Formula  Symmetry  System  Theory  ⟨vF⟩ [×10⁵ m/s]
AlNi8Lu3  P63/mmc, No. 194  r2SCAN structure  r2SCAN+SOC  2.09
Y2Ir3Si5  Ibam  r2SCAN structure, axes c < a < b  DFT-PBEsol  3.60